Within DFT (PBEsol), a (001) slab of MoAl2 (Cmcm) (5.5 Å slab) is found to have a work function Φ of 4.41 eV.

A (101) slab of HfPdZn4 (P4/mmm) (11.5 Å slab) was studied in r2SCAN meta-GGA, where its work function Φ equals 4.19 eV.

Within r2SCAN meta-GGA, a (10-11) slab of AlB2-type MgB2 (P6/mmm) (8.5 Å slab) is found to have a work function Φ of 3.49 eV.

A (11-20) slab of Pt2AuCu (R-3m) (12.4 Å slab) was studied in r2SCAN meta-GGA, where its work function Φ equals 5.09 eV.